Computed values

SiMe3(NHSiMe3) adsorbed on bare TiN(100), undissociated, 0.86 molecules/nm²
functional: r²SCAN+rVV10
length of the shortest adsorbate-to-surface H-Ti bond: 2.36 Å
largest Si-N bond length change upon adsorption: 0.021 Å